compound & case & functional & result \\
\hline
tellurium substituted into the Σ9 (221)[1-10] symmetric tilt grain boundary of fcc copper & one Te per 0.39 nm² of grain boundary, 0 K tensile test along the boundary normal without Poisson contraction, 80-site bicrystal, smallest width 5.1 Å, boundary separation 12 Å, strain referenced to the pristine bicrystal length, tensile positive & RPBE & normal stress σ_n (ε = 13.5%) 6.4 GPa; normal stress σ_n (ε = 15%) 6.9 GPa; normal stress σ_n (ε = 18%) 7.2 GPa \\
Σ13 (431)[-111] symmetric tilt grain boundary in bcc Mo & 0 K tensile test along the boundary normal without Poisson contraction, 40-site bicrystal, smallest width 2.7 Å, boundary separation 13 Å, cutoff energy 450 eV, strain referenced to the pristine bicrystal length, tensile positive & r2SCAN & normal stress σ_n (ε = 0%) 0.0 GPa; normal stress σ_n (ε = 3%) 9.6 GPa; normal stress σ_n (ε = 6%) 17.4 GPa; normal stress σ_n (ε = 9%) 23.6 GPa; normal stress σ_n (ε = 12%) 28.2 GPa; normal stress σ_n (ε = 13.5%) 29.6 GPa \\